[PBEsol ΔSCF on r²SCAN+rVV10 geometries] bare β-Ga2O3 (010) surface, S atom (in SH; bonded to H, and to 2 Ga of the surface) of reacted H2S (split into SH (on Ga) and H (on O)), coverage 0.73 per nm² (remark: not checked against measurements; the surface is metastable, as it has a lower form; other products may be lower): S 2p3/2 core-level shift with respect to S bound to 2 H atoms in gaseous H2S = -1.22 eV
[HSE06 ΔSCF on r²SCAN+rVV10 geometries] hydroxylated anatase TiO2(001), with 4.7 terminal OH per nm², S atom (in SH; bonded to H, and to Ti of the surface; accepting an H bond from O) of the adsorbed product of the step OH* + H2S → SH* + H2O, coverage 0.78 per nm² (remark: not checked against measurements; the real surface's full reconstruction is left out; the product may have lower forms): S 2p3/2 core-level shift with respect to S bound to 2 H atoms in gaseous H2S = -2.70 eV
[PBEsol ΔSCF on r²SCAN+rVV10 geometries] bare W(110), S atom (bonded to 4 W of the surface) of reacted COS (split into CO (on W) and S (on W)), coverage 0.88 per nm² (remark: not checked against measurements; other products may be lower): S 2p3/2 binding energy shift relative to S bonded to C in gas-phase COS (work function of the adsorbate-free surface added) = -3.74 eV